First-principles data

With PBE0-D3(BJ)//ωB97X-D3(BJ), we obtain for the gas-phase dissociation Ru(EtCp)2 → Ru(EtCp) + EtCp (remark: not checked against measurements) a bond dissociation energy at 0 K of 5.85 eV.

Calculations on the splitting of a free MoH(CO) molecule into neutral Mo(CO) and H fragments with PBE0-D3(BJ)//ωB97X-D3(BJ) (remark: not checked against measurements) yield a bond dissociation energy at 0 K of 2.67 eV.

Calculations on the gas-phase dissociation HNO → NH + O with PBE0-D3(BJ)//ωB97X-D3(BJ) (remark: not checked against measurements) yield a bond dissociation energy at 0 K of 4.92 eV.

Calculations on the gas-phase dissociation CoH(CO)3 → CoH(CO)2 + CO with CCSD(T)//ωB97X-D3(BJ) (remark: not checked against measurements; some of this molecule's thresholds have a large triples correction) yield a bond dissociation energy at 0 K of 1.91 eV.

With ωB97M-V//ωB97X-D3(BJ), we obtain for the dissociation of gaseous MoBr(CO)4 into MoBr(CO)3 and CO (remark: not checked against measurements) a bond dissociation energy at 0 K of 0.99 eV.

With r²SCAN-D4//ωB97X-D3(BJ), we obtain for the gas-phase dissociation AlMe(iBu) → AlMe + iBu (remark: not checked against measurements) a bond dissociation energy at 0 K of 1.82 eV.

Calculations on the gas-phase dissociation COCl2 → CCl2 + O with B2GP-PLYP-D3(BJ)//ωB97X-D3(BJ) (remark: not checked against measurements) yield a bond dissociation energy at 0 K of 7.19 eV.

With CCSD(T)//ωB97X-D3(BJ), we obtain for the gas-phase dissociation FeCl3 → FeCl2 + Cl (remark: not checked against measurements) a bond dissociation energy at 0 K of 2.44 eV.

With ωB97M-V//ωB97X-D3(BJ), we obtain for Re(OH) → Re + OH (gas phase) (remark: not checked against measurements; includes a large, rough spin-orbit shift) a bond dissociation energy at 0 K of 3.54 eV.

With PBE0-D3(BJ)//ωB97X-D3(BJ), we obtain for the gas-phase dissociation YCl2(OiPr) → YCl(OiPr) + Cl (remark: not checked against measurements) a bond dissociation energy at 0 K of 5.20 eV.

With PBE0-D3(BJ)//ωB97X-D3(BJ), we obtain for the dissociation of gaseous Al(OAc)2 into Al(OAc) and OAc (remark: not checked against measurements) a bond dissociation energy at 0 K of 3.81 eV.

With ωB97M-V//ωB97X-D3(BJ), we obtain for the splitting of a free CFClBr molecule into neutral CFCl and Br fragments (remark: not checked against measurements) a bond dissociation energy at 0 K of 1.73 eV.

With CCSD(T)//ωB97X-D3(BJ), we obtain for the splitting of a free SiH2ClBr molecule into neutral SiH2Br and Cl fragments (remark: not checked against measurements) a bond dissociation energy at 0 K of 4.65 eV.

Calculations on the gas-phase dissociation mmp → CH3OCH2C(CH3)2 + O (parent molecule: 1-methoxy-2-methyl-2-propoxyl radical) with ωB97M-V//ωB97X-D3(BJ) (remark: not checked against measurements) yield a bond dissociation energy at 0 K of 4.02 eV.

Calculations on the dissociation of gaseous TaF5(PH3) into TaF5 and PH3 with ωB97M-V//ωB97X-D3(BJ) (remark: not checked against measurements) yield a bond dissociation energy at 0 K of 0.56 eV.

Calculations on the splitting of a free RuClBr2 molecule into neutral RuBr2 and Cl fragments with CCSD(T)//ωB97X-D3(BJ) (remark: not checked against measurements) yield a bond dissociation energy at 0 K of 2.47 eV.

With ωB97M-V//ωB97X-D3(BJ), we obtain for the gas-phase dissociation SbH2(SiMe3) → SbH2 + SiMe3 (remark: not checked against measurements) a bond dissociation energy at 0 K of 2.65 eV.

With CCSD(T)//ωB97X-D3(BJ), we obtain for the dissociation of gaseous MgH(OH) into MgH and OH (remark: not checked against measurements) a bond dissociation energy at 0 K of 4.82 eV.

With PBE0-D3(BJ)//ωB97X-D3(BJ), we obtain for the gas-phase dissociation PCl2(NHtBu) → PCl(NHtBu) + Cl (remark: not checked against measurements) a bond dissociation energy at 0 K of 3.44 eV.

With ωB97M-V//ωB97X-D3(BJ), we obtain for the splitting of a free ReO2F2 molecule into neutral ReOF2 and O fragments (remark: not checked against measurements) a bond dissociation energy at 0 K of 5.45 eV.

Calculations on the gas-phase dissociation GeHF3 → GeHF2 + F with PBE0-D3(BJ)//ωB97X-D3(BJ) (remark: not checked against measurements) yield a bond dissociation energy at 0 K of 5.28 eV.

Calculations on the dissociation of gaseous C4H2 into CHCC and CH (parent molecule: butadiyne) with r²SCAN-D4//ωB97X-D3(BJ) (remark: not checked against measurements) yield a bond dissociation energy at 0 K of 8.78 eV.

With B2GP-PLYP-D3(BJ)//ωB97X-D3(BJ), we obtain for the gas-phase dissociation AsH2(NMe2) → AsH2 + NMe2 (remark: not checked against measurements) a bond dissociation energy at 0 K of 2.29 eV.

With r²SCAN-D4//ωB97X-D3(BJ), we obtain for the gas-phase dissociation c-C5H10 → C5H9 (SMILES [CH]1CCCC1) + H (parent molecule: cyclopentane) (remark: not checked against measurements) a bond dissociation energy at 0 K of 3.80 eV.

Calculations on the gas-phase dissociation BCl2(Me-amd) → BCl2 + Me-amd (Me-amd: N,N'-dimethylacetamidinato) with r²SCAN-D4//ωB97X-D3(BJ) (remark: not checked against measurements) yield a bond dissociation energy at 0 K of 4.93 eV.

Calculations on the gas-phase dissociation GeCl3(OMe) → GeCl2(OMe) + Cl with r²SCAN-D4//ωB97X-D3(BJ) (remark: not checked against measurements) yield a bond dissociation energy at 0 K of 3.78 eV.

With ωB97M-V//ωB97X-D3(BJ), we obtain for bond breaking in a free TeO molecule to give neutral Te and O atoms (remark: not checked against measurements) a bond dissociation energy at 0 K of 3.57 eV.

Calculations on the splitting of a free SnBr3I molecule into neutral SnBr2I and Br fragments with PBE0-D3(BJ)//ωB97X-D3(BJ) (remark: not checked against measurements) yield a bond dissociation energy at 0 K of 2.88 eV.

Calculations on the gas-phase dissociation GaH(OH2) → GaH + H2O with ωB97M-V//ωB97X-D3(BJ) (remark: not checked against measurements) yield a bond dissociation energy at 0 K of 0.26 eV.

Calculations on the gas-phase dissociation Sb(NMe2)2 → Sb(NMe2) + NMe2 with PBE0-D3(BJ)//ωB97X-D3(BJ) (remark: not checked against measurements; a ground state's spin is unsure) yield a bond dissociation energy at 0 K of 1.99 eV.

Calculations on the gas-phase dissociation Si2H5(NiPr2) → SiH3SiH2NCH(CH3)2 + iPr (parent molecule: (diisopropylamino)disilane) with B2GP-PLYP-D3(BJ)//ωB97X-D3(BJ) (remark: not checked against measurements) yield a bond dissociation energy at 0 K of 3.38 eV.

Calculations on the gas-phase dissociation Mo(CO)5(OH2) → Mo(CO)4(OH2) + CO with ωB97M-V//ωB97X-D3(BJ) (remark: not checked against measurements) yield a bond dissociation energy at 0 K of 1.35 eV.